According to DFT (r2SCAN), SrPt2As2 (P21/c) has a volume of 20 Å3/atom.